HSE06 run on nitrided SiO2 layer on (001)-oriented Si, added N atom (bonded to 2 Si at 1.63 to 1.64 Å with an angle of 168°; 1.1 Å into the Si from the interface) at a regular Si-Si bond with added N (charge 0; spin moment 1 μB; 1.2 Å into the Si from the interface) in a stack (remark: one small model of the interface) finished: intrinsic-atomic-orbital (IAO) charge of N (ground state) = -1.01 e
HSE06 run on Si3N4/GaN stack with interfaces on the polar GaN faces, N atom (bonded to 1 H at 1.02 Å and 3 Ga at 1.93 to 1.95 Å; bonded to the added H; 0.9 Å into the GaN from the interface at the N face (000-1) of GaN) at interstitial H (charge +1; 0.2 Å into the amorphous Si3N4 from the interface at the N face (000-1) of GaN) in a stack (remark: one small model of the interface) finished: intrinsic-atomic-orbital (IAO) charge of N (ground state) = -0.83 e